Within LDA, ordered AgI0.75Cl0.25 in Pm-3m, #221 (remark: without LO-TO splitting) is found to have a highest optical phonon frequency at Γ of 135 cm^-1. Within SevenNet-l3i5 (machine-learned potential), Mg2 N2 Sr1 in P4mm, #99 is found to have a lowest ω_opt(Γ) (< 0 if imaginary) of 45.29 cm^-1. Within r²SCAN, a 2D form of ZrMo2O8 (zirconium molybdate) (in-plane ε_xx = ε_yy = +2%) is found to have a nearest-neighbor distance averaged over all atoms of 1.788 Å, a vertical height h between the lowest and highest atoms of 6.779 Å, a distance from molybdenum to the closest atom in its first coordination shell of 1.682 Å and a largest Mo–ligand distance in the first coordination shell of 1.807 Å. Within PBE+D3(BJ), ordered WS1.5Se0.5 in Cm, #8 (-1.5% uniaxial deformation along [010], cell otherwise fixed) is found to have a theoretical bandgap of 0.87 eV. rutile HfO2 in P42/mnm (-1% biaxial strain in the (001) plane) was studied in PBE, where its perpendicular strain ε_⊥ along the (001) normal equals 0.643 %. Au1 Ge2 Sb1 Te5 in P3m1, #156 (+1% (0001) biaxial strain) was studied in PBEsol, where its DOS within ~0.2 eV of E_F equals 0.606 states/eV per atom. Within MACE-MPA-0+D3(BJ) (machine-learned potential), a 2D form of GaTe (gallium telluride) (in-plane ε_xx = ε_yy = +3%) is found to have a strain energy per atom of 14.01 meV/atom and an average in-plane stress (tensile positive) of 1.934 N/m. Sc3Ti2N3O4 in I-4m2 was studied in SevenNet-0 (machine-learned potential) (remark: without LO-TO splitting), where its highest optical phonon frequency at Γ equals 882 cm^-1. A sheet of Sb2Se2Te (+2.25% uniaxial strain in its plane, at right angles to a shortest lattice vector) was studied in PBE, where its valence band maximum below the vacuum level equals 5.54 eV. Ag3 Au1 In1 in R3m, #160 (+0.75% (0001) biaxial strain) was studied in SevenNet-l3i5 (machine-learned potential), where its strain energy per atom equals 0.524 meV/atom and its average in-plane stress (tensile positive) equals 0.582 GPa. Within PBE+D3(BJ), ordered Sn0.75Ge0.25O2 in P2/m, #10 is found to have a theoretical lowest direct bandgap of 1.895 eV. Within rev-vdW-DF2, Pb1 Sb2 Si1 in R3m, #160 is found to have a DOS within ~0.2 eV of E_F of 0.299 states/eV per atom and a Fermi velocity averaged over the Fermi surface of 5.108 10⁵ m/s. ordered Ge0.5Si2.5N4 in I-4, #82 (+1.5% (100) biaxial strain) was studied in HSE06@PBE, where its theoretical bandgap equals 5.08 eV. C5 Ge1 Si6 in P3m1, #156 was studied in rev-vdW-DF2, where its DOS within ~0.4 eV of E_F equals 0.143 states/eV per atom. Mo1 W6 in Fmmm, #69 was studied in EAM (force field), where its volume equals 15.8 Å3/atom. Ag1 F2 Li1 in R-3m, #166 (ε_[1-100] = -1%, uniaxial) was studied in PBE, where its electron effective mass m* equals 1.05 m0.